In2ZnCu2S5 in No. 8 / Boltzmann equation in r2SCAN / relative coherence contribution to the lattice thermal conductivity at room temperature (BTE, r2SCAN): 2.00 % / κL,max/κL,min at room temperature (r2SCAN, BTE): 1.17 / κ_lat along the lowest-conductivity axis (T = 300 K, BTE, r²SCAN): 7.56 W/mK / mean phonon Γ/ω at room temperature (r2SCAN BTE): 2.10 % / direction-averaged lattice contribution to the thermal conductivity at room temperature from Boltzmann transport theory at the r2SCAN level: 8.08 W/mK
RhTe6Br3 in No. 167 / Boltzmann equation in r2SCAN+rVV10 / relative coherence contribution to the lattice thermal conductivity at room temperature (BTE, r2SCAN): 10.00 % / κL,max/κL,min at room temperature (r2SCAN, BTE): 4.23 / κ_lat along the lowest-conductivity axis (T = 300 K, BTE, r²SCAN): 0.47 W/mK / mean phonon Γ/ω at room temperature (r2SCAN BTE): 2.20 % / direction-averaged lattice contribution to the thermal conductivity at room temperature from Boltzmann transport theory at the r2SCAN level: 0.98 W/mK
SnInCuS4 in No. 74 / Boltzmann equation in r2SCAN / relative coherence contribution to the lattice thermal conductivity at room temperature (BTE, r2SCAN): 5.51 % / κL,max/κL,min at room temperature (r2SCAN, BTE): 1.34 / κ_lat along the lowest-conductivity axis (T = 300 K, BTE, r²SCAN): 3.27 W/mK / mean phonon Γ/ω at room temperature (r2SCAN BTE): 2.68 % / direction-averaged lattice contribution to the thermal conductivity at room temperature from Boltzmann transport theory at the r2SCAN level: 3.90 W/mK
Al2GeSe in No. 122 / Boltzmann equation in r2SCAN / relative coherence contribution to the lattice thermal conductivity at room temperature (BTE, r2SCAN): 1.15 % / r2SCAN anisotropy ratio (max/min) of the lattice thermal conductivity κL at room temperature: 1.06 / r2SCAN phonon thermal conductivity κph in the direction of poorest heat conduction at room temperature: 21.59 W/mK / r2SCAN average phonon linewidth-to-frequency ratio at room temperature: 0.8 % / direction-averaged lattice contribution to the thermal conductivity at room temperature from Boltzmann transport theory at the r2SCAN level: 22.41 W/mK
BeAg2GeO4 in No. 82 / Boltzmann equation in r2SCAN / relative coherence contribution to the lattice thermal conductivity at room temperature (BTE, r2SCAN): 15.95 % / r2SCAN anisotropy ratio (max/min) of the lattice thermal conductivity κL at room temperature: 1.55 / r2SCAN phonon thermal conductivity κph in the direction of poorest heat conduction at room temperature: 1.25 W/mK / r2SCAN average phonon linewidth-to-frequency ratio at room temperature: 4.2 % / direction-averaged lattice contribution to the thermal conductivity at room temperature from Boltzmann transport theory at the r2SCAN level: 1.71 W/mK
HfTiO4 in P21212 / Boltzmann equation in r2SCAN / relative coherence contribution to the lattice thermal conductivity at room temperature (BTE, r2SCAN): 11.04 % / κL,max/κL,min at room temperature (r2SCAN, BTE): 1.85 / r2SCAN phonon thermal conductivity κph in the direction of poorest heat conduction at room temperature: 3.41 W/mK / mean phonon Γ/ω at room temperature (r2SCAN BTE): 3.33 % / direction-averaged lattice contribution to the thermal conductivity at room temperature from Boltzmann transport theory at the r2SCAN level: 4.91 W/mK
Si2Te3 in No. 162 / Boltzmann equation in r2SCAN+rVV10 / relative coherence contribution to the lattice thermal conductivity at room temperature (BTE, r2SCAN): 5.01 % / mean phonon Γ/ω at room temperature (r2SCAN BTE): 2.99 %
zabuyelite (Li2CO3) / Boltzmann equation in r2SCAN / relative coherence contribution to the lattice thermal conductivity at room temperature (BTE, r2SCAN): 6.81 % / κL,max/κL,min at room temperature (r2SCAN, BTE): 2.05 / r2SCAN phonon thermal conductivity κph in the direction of poorest heat conduction at room temperature: 4.13 W/mK / mean phonon Γ/ω at room temperature (r2SCAN BTE): 3.58 % / direction-averaged lattice contribution to the thermal conductivity at room temperature from Boltzmann transport theory at the r2SCAN level: 6.44 W/mK; vs observed: thermal conductivity = 1.463 W/(m K) (solid)
GaP / Boltzmann equation in r2SCAN / relative coherence contribution to the lattice thermal conductivity at room temperature (BTE, r2SCAN): 0.40 % / κL,max/κL,min at room temperature (r2SCAN, BTE): 1.00 / κ_lat along the lowest-conductivity axis (T = 300 K, BTE, r²SCAN): 102.25 W/mK / mean phonon Γ/ω at room temperature (r2SCAN BTE): 0.59 % / direction-averaged lattice contribution to the thermal conductivity at room temperature from Boltzmann transport theory at the r2SCAN level: 102.25 W/mK / mean phonon thermal conductivity κph at room temperature and 20 nm grain size calculated with the r2SCAN functional: 8.08 W/mK; vs observed: thermal conductivity = 75.2 W/(m K) (300 K)
MgCaBaAs2 in No. 36 / Boltzmann equation in r2SCAN+rVV10 / relative coherence contribution to the lattice thermal conductivity at room temperature (BTE, r2SCAN): 3.80 % / κL,max/κL,min at room temperature (r2SCAN, BTE): 1.57 / κ_lat along the lowest-conductivity axis (T = 300 K, BTE, r²SCAN): 1.86 W/mK / mean phonon Γ/ω at room temperature (r2SCAN BTE): 1.47 % / mean phonon thermal conductivity κph at room temperature calculated using r2SCAN with van der Waals corrections: 2.28 W/mK
Sr6MgZrB6O18 in No. 148 / Boltzmann equation in r2SCAN / relative coherence contribution to the lattice thermal conductivity at room temperature (BTE, r2SCAN): 27.50 % / κL,max/κL,min at room temperature (r2SCAN, BTE): 1.31 / κ_lat along the lowest-conductivity axis (T = 300 K, BTE, r²SCAN): 1.55 W/mK / mean phonon Γ/ω at room temperature (r2SCAN BTE): 3.27 % / orientationally averaged κ_lat at room temperature from r2SCAN: 1.71 W/mK
chalcopyrite AlAgTe2 / Boltzmann equation in r2SCAN / relative coherence contribution to the lattice thermal conductivity at room temperature (BTE, r2SCAN): 5.00 % / κL,max/κL,min at room temperature (r2SCAN, BTE): 1.04 / κ_lat along the lowest-conductivity axis (T = 300 K, BTE, r²SCAN): 1.58 W/mK / mean phonon Γ/ω at room temperature (r2SCAN BTE): 2.60 % / orientationally averaged κ_lat at room temperature from r2SCAN: 1.6 W/mK
MgCu2GeTe4 in No. 121 / Boltzmann equation in r2SCAN+rVV10 / relative coherence contribution to the lattice thermal conductivity at room temperature (BTE, r2SCAN): 1.00 % / κL,max/κL,min at room temperature (r2SCAN, BTE): 1.28 / κ_lat along the lowest-conductivity axis (T = 300 K, BTE, r²SCAN): 5.22 W/mK / mean phonon Γ/ω at room temperature (r2SCAN BTE): 1.30 % / mean phonon thermal conductivity κph at room temperature calculated using r2SCAN with van der Waals corrections: 6.19 W/mK
Rh2O3 in Pbcn / Boltzmann equation in r2SCAN / relative coherence contribution to the lattice thermal conductivity at room temperature (BTE, r2SCAN): 1.00 % / κL,max/κL,min at room temperature (r2SCAN, BTE): 1.18 / κ_lat along the lowest-conductivity axis (T = 300 K, BTE, r²SCAN): 44.01 W/mK / mean phonon Γ/ω at room temperature (r2SCAN BTE): 0.40 % / direction-averaged lattice contribution to the thermal conductivity at room temperature from Boltzmann transport theory at the r2SCAN level: 48.72 W/mK / mean phonon thermal conductivity κph at room temperature and 20 nm grain size calculated with the r2SCAN functional: 9.45 W/mK
Sn3PbO8 in No. 71 / Boltzmann equation in r2SCAN / relative coherence contribution to the lattice thermal conductivity at room temperature (BTE, r2SCAN): 1.19 % / κL,max/κL,min at room temperature (r2SCAN, BTE): 1.50 / κ_lat along the lowest-conductivity axis (T = 300 K, BTE, r²SCAN): 20.73 W/mK / mean phonon Γ/ω at room temperature (r2SCAN BTE): 0.90 % / orientationally averaged κ_lat at room temperature from r2SCAN: 24.5 W/mK
BiGa2P in No. 122 / Boltzmann equation in r2SCAN+rVV10 / relative coherence contribution to the lattice thermal conductivity at room temperature (BTE, r2SCAN): 0.62 % / κL,max/κL,min (r2SCAN+vdW, 300 K): 1.22 / lowest directional κL at room temperature (r2SCAN+vdW): 10.78 W/mK / r2SCAN+vdW average phonon linewidth-to-frequency ratio at room temperature: 0.5 % / direction-averaged lattice contribution to the thermal conductivity at room temperature from Boltzmann transport theory at the r2SCAN level: 12.32 W/mK